* Ir dissolved interstitially in amorphous silicon nitride SiN:H with 20% H, charge q = -1, E_F − E_VBM = E_g/2, mean of the per-cell minimum-energy sites: r2SCAN (remark: not checked against measurements; the glass is a bond-switching model) solution energy (against bulk Ir) 1.03 eV, solution energy (against a free Ir atom) -6.07 eV
* Sr interstitial in a-SiO2, charge q = +2, E_F − E_VBM = E_g/2, mean of the per-cell minimum-energy sites: r2SCAN (remark: not checked against measurements; a learned potential made the glass) solution energy (against bulk Sr) -2.50 eV, solution energy (against a free Sr atom) -4.33 eV
* hydrogenated amorphous silicon carbon nitride (SiCN:H) with 39 at.% H (model composition Si36N22C28H54), one NH3 molecule, energetically preferred site in one glass model, centered 2 Å from the nearest atom of the unperturbed network, closest approach N–H at 1.90 Å: rev-vdW-DF2 on r2SCAN+rVV10 geometries (remark: not checked against measurements; the glass is a bond-switching model) solution energy (from the free gas, negative if bound) -0.55 eV
* C96H54 model of a-C:H at 36 at% H, one CH4 molecule, most favorable site in one cell, center to nearest glass atom 2.79 Å before insertion, shortest contact after insertion 2.20 Å for H–H: r2SCAN on r2SCAN+rVV10 geometries (remark: not checked against measurements; the glass is a bond-switching model) solution energy (from the free gas, negative if bound) -0.09 eV